gas-phase dissociative ionization e⁻ + Rh(CO)(PMe3) → Rh(CO) + PMe3⁺ + 2 e⁻ by PBE0-D3(BJ)//ωB97X-D3(BJ) (remark: not checked against measurements) => thermochemical threshold E_th(0 K) 9.44 eV
gas-phase dissociative electron attachment e⁻ + SnMe2F2 → SnMeF2 + CH3⁻ by CCSD(T)//ωB97X-D3(BJ) (remark: not checked against measurements) => thermochemical threshold E_th(0 K) 2.94 eV
H⁺ fragment ion production via e⁻ + BH2(CO) → BH(CO) + H⁺ + 2e⁻ in the gas phase by PBE0-D3(BJ)//ωB97X-D3(BJ) (remark: not checked against measurements) => thermochemical threshold E_th(0 K) 17.33 eV
electron-impact ion-pair formation from gas-phase SiF3(NH3) producing SiF3⁻ and NH3⁺ by PBE0-D3(BJ)//ωB97X-D3(BJ) (remark: not checked against measurements) => thermochemical threshold E_th(0 K) 8.22 eV